DFT results

Task: estimate the Boltzmann equation in PET-MAD, on a structure that the potential relaxed and DFT didn't result for NaCo2AuO4 (P-6m2) (temperature: 300).
Answer: MFP below which phonons contribute 50% of κ_lat at 300 K (ML potential, BTE) 34.0 nm

Q: What does DFT (r2SCAN) give for RbIr4P3 (P4/mmm)?
A: The lowest plasma frequency ωp along any direction is 2.04 eV, the ωp (maximum over directions) is 4.66 eV, the rms electron velocity at the Fermi level is 4.83 10⁵ m/s, the ρ0λ is 17.2 10⁻¹⁶ Ω m², the product of bulk resistivity and mean free path along the most favourable axis is 13.6 10⁻¹⁶ Ω m² and the resistivity scaling figure of merit ρ0 × λ (worst axis) is 36.0 10⁻¹⁶ Ω m².

Q: What does hybrid DFT (HSE06) give for CaSnSe2 (R-3m)?
A: The calculated VBM–CBM gap is 1.45 eV.

Q: What does hybrid DFT (HSE06) give for K2PdSe2 (Immm)?
A: The calculated minimum direct energy gap is 2.35 eV.

Task: estimate the r2SCAN+rVV10 result for Tl2MnTcCl6 (C2/m).
Answer: electron effective mass 3.55 m0

Q: What does r2SCAN+rVV10, from the Fermi surface give for In₁₃N₃ (#160)?
A: The directionally averaged Drude plasma energy is 5.54 eV.

Task: estimate the DFT (r2SCAN) result for NbCuB₄ (#166).
Answer: net spin moment 0.00 μB/atom

Task: estimate the DFT (r2SCAN) result for Sr₄CaTlGe₂ (#140).
Answer: mean atomic volume 34.0 Å3/atom